When intermetallic TaIrGa5 (space group P4/mmm, tetragonal) is calculated with r²SCAN (remark: doubtful), the electronic density of states near the Fermi level (within about 0.2 eV) is 0.376 states/eV per atom. We ran rVV10 on WVSe2Te2 (space group P3m1, trigonal) and found that its elastic constant C13 is 14.19 GPa, its elastic constant C33 is 50.43 GPa, its elastic constant C44 is 12.76 GPa, its maximum atom-resolved spin moment is 0.882 Bohr magnetons and its Poisson's ratio (Voigt–Reuss–Hill average) is 0.248.